Calculated properties

CuInC4N4 (P-43m) was studied in DFT (PBEsol), where its static k value equals 3.